First-principles data

Formula	Theory	Segregation energy per defect [eV]	EGB [J/m^2]	Grain-boundary free volume [Å]
Cl-doped Cu Σ27(115) grain boundary (open substitutional site)	PET-MAD (a learned potential)	-0.734	0.0686	1.43
a (11-23) grain boundary in Ru with S for its roomy atom	PET-MAD (a learned potential, grain ang: 16, relaxed ang: 12)	-1.84	0.546	0.620